{"formula": "AgNCO", "sg": "Cm", "xc": "DFT (LDA)", "remark": "doubtful: it includes the strain energy of another functional's geometry", "formation energy [eV per atom]": 0.31}